Q: What does rev-vdW-DF2 give for an ordered monolayer of the phosphonic acid C4H11O3P (R-PO(OH)2 → RPO3* + H2, R = butyl) on bare Ag(111) (3.97 molecules per nm², 2 per cell) (remark: this kind of calculation missed its lab check)?
A: The monolayer thickness (from the uncoated surface's top atom to the molecules', not counting H) is 6.2 Å.

Task: estimate the rev-vdW-DF2 result for an ordered monolayer of the aminosilane C12H29NSi (O-H* + R-SiMe2(NMe2) → O-SiMe2R* + HNMe2, R = octyl) on hydroxylated wurtzite ZnO(0001), with 5.6 bridging OH per nm² (2.22 molecules per nm², 2 per cell) (remark: this kind of calculation missed its lab check; the polar slab has an unscreened field).
Answer: monolayer thickness (from the uncoated surface's top atom to the molecules', not counting H) 7.4 Å

Q: What does rev-vdW-DF2 give for an ordered monolayer of the sulfonic acid C8H18O3S (R-SO3H → RSO3* + ½ H2, R = octyl) on Al(111) (clean surface) (coverage 4.15 molecules nm⁻², 2 per surface cell) (remark: this kind of calculation missed its lab check)?
A: The monolayer thickness (from the uncoated surface's top atom to the molecules', not counting H) is 11.2 Å.

Task: estimate the rev-vdW-DF2 result for an ordered monolayer of the phosphonic acid C18H39O3P (R-PO(OH)2 → RPO3H* + H*, R = octadecyl, H* on a surface anion) on clean GaN(10-10) surface (coverage 3.04 molecules nm⁻², 1 per surface cell) (remark: this kind of calculation missed its lab check; protons moved, so the layer isn't quite the equation's product).
Answer: monolayer thickness (from the uncoated surface's top atom to the molecules', not counting H) 15.7 Å

Q: What does rev-vdW-DF2 give for an ordered monolayer of the amine C18H39N (R-NH2 → RNH2*, R = octadecyl) on clean MgO(100) surface (coverage 3.25 molecules nm⁻², 2 per surface cell) (remark: this kind of calculation missed its lab check)?
A: The monolayer thickness (from the uncoated surface's top atom to the molecules', not counting H) is 15.1 Å.

Q: What does rev-vdW-DF2 give for an ordered monolayer of the carboxylic acid C12H25NO2 (R-COOH → RCOO* + ½ H2, R = 11-aminoundecyl) on Pt(111) (clean surface) (coverage 5 molecules nm⁻², 1 per surface cell) (remark: this kind of calculation missed its lab check)?
A: The monolayer thickness (from the uncoated surface's top atom to the molecules', not counting H) is 15.7 Å.

Q: What does rev-vdW-DF2 give for an ordered monolayer of the amine C18H39N (R-NH2 → RNH2*, R = octadecyl) on Pd(111) (clean surface) (coverage 5.09 molecules nm⁻², 1 per surface cell) (remark: this kind of calculation missed its lab check; r2SCAN+rVV10's magnetism here may be an artefact)?
A: The monolayer thickness (from the uncoated surface's top atom to the molecules', not counting H) is 21.8 Å.

Q: What does rev-vdW-DF2 give for an ordered monolayer of the alkyne C12H5F17 (R-C≡CH → RCC* + ½ H2, R = 1H,1H,2H,2H-perfluorodecyl) on Cu(100) (clean surface) (coverage 3.16 molecules nm⁻², 1 per surface cell) (remark: this kind of calculation missed its lab check)?
A: The monolayer thickness (from the uncoated surface's top atom to the molecules', not counting H) is 12.3 Å.

Task: estimate the rev-vdW-DF2 result for an ordered monolayer of C6H6O (R-OH → RO* + ½ H2, R = phenyl) on Au(111) (clean surface) (coverage 3.43 molecules nm⁻², 1 per surface cell) (remark: this kind of calculation missed its lab check; without the herringbone reconstruction).
Answer: monolayer thickness (from the uncoated surface's top atom to the molecules', not counting H) 4.0 Å

Q: What does rev-vdW-DF2 give for an ordered monolayer of the phosphonic acid C11H26NO3P (R-PO(OH)2 → RPO3H* + H*, R = 11-aminoundecyl, H* on a surface anion) on clean AlN(10-10) surface (coverage 4.32 molecules nm⁻², 2 per surface cell) (remark: this kind of calculation missed its lab check; protons moved, so the layer isn't quite the equation's product; the molecules pull a cation off the surface, and may etch it)?
A: The monolayer thickness (from the uncoated surface's top atom to the molecules', not counting H) is 14.7 Å.

Q: What does rev-vdW-DF2 give for an ordered monolayer of the thiol C12H23F3S (R-SH → RS* + ½ H2, R = 12,12,12-trifluorododecyl) on clean NiAl(110) surface (coverage 2.89 molecules nm⁻², 1 per surface cell) (remark: this kind of calculation missed its lab check)?
A: The monolayer thickness (from the uncoated surface's top atom to the molecules', not counting H) is 10.4 Å.

Task: estimate the rev-vdW-DF2 result for an ordered monolayer of the thiol C10H5F17S (R-SH → RS* + H*, R = 1H,1H,2H,2H-perfluorodecyl, H* on a surface anion) on uncoated rutile-phase SnO2(110) (coverage 3.11 molecules nm⁻², 2 per surface cell) (remark: this kind of calculation missed its lab check; sensitive to the slab's thickness).
Answer: monolayer thickness (from the uncoated surface's top atom to the molecules', not counting H) 12.3 Å

Q: What does rev-vdW-DF2 give for an ordered monolayer of the carboxylic acid C12H25NO2 (R-COOH → RCOO* + H*, R = 11-aminoundecyl, H* on a surface anion) on unmodified WO3(001) in the monoclinic phase (coverage 1.84 molecules nm⁻², 1 per surface cell) (remark: this kind of calculation missed its lab check; protons moved, so the layer isn't quite the equation's product)?
A: The monolayer thickness (from the uncoated surface's top atom to the molecules', not counting H) is 5.7 Å.